Computed values

## B<sub>2</sub>Si<sub>13</sub>Sn<sub>15</sub> [P1], large pair separation
PET-MAD-S 1.6 (machine-learned potential) results
pair association energy (negative favors association): -0.212 eV